r²SCAN on HSE06 geometries run on α-quartz silicon dioxide (space group #154), nearest-neighbor V_Si–V_O pair, charge -1, spin 1/2, about C1 symmetry, nucleus: Si with 4 O at 1.60 to 1.62 Å, 6.52 Å from the atom with the most spin finished: net spin on the atom (in its Voronoi cell) = 0.001 electrons
DFT-HSE06 run on indium gallium zinc oxide (space group #160), point defect N_O, on the 3a site with 3 Ga neighbours at a mean 1.91 Å (remark: not checked against measurements) finished: emission width at 300 K (hole capture at charge -1) = 0.60 eV